Calculated properties

- AgAuK₂O₄ (#38): MACE-MPA-0 (machine-learned potential) K_0 28 GPa
- InNiRbCl₆(112̄0) surface (#149), 9.5 Å film: r2SCAN meta-GGA largest on-site spin moment 1.624 Bohr magnetons